Computed values

Within r2SCAN meta-GGA, rutile-type PdF2 (P42/mnm) (bands: r2scan) is found to have a width W of the frontier d bands of 3.33 eV, a strongest hopping in the frontier d bands of 0.321 eV and a spread of the frontier d orbitals' levels of 1.74 eV. Cu2ZnO3 (I-4m2) was studied in DFT (PBEsol), where its width W of the frontier d bands equals 1.59 eV, its strongest hopping in the frontier d bands equals 0.162 eV and its spread of the frontier d orbitals' levels equals 0.00 eV. LiTiCl4 (I-4m2) was studied in DFT (PBEsol), where its width W of the frontier d bands equals 1.30 eV, its strongest hopping in the frontier d bands equals 0.156 eV and its spread of the frontier d orbitals' levels equals 0.07 eV. rutile FeF2 (bands: r2scan) was studied in r2SCAN meta-GGA, where its width W of the frontier d bands equals 3.33 eV, its strongest hopping in the frontier d bands equals 0.198 eV and its spread of the frontier d orbitals' levels equals 2.50 eV.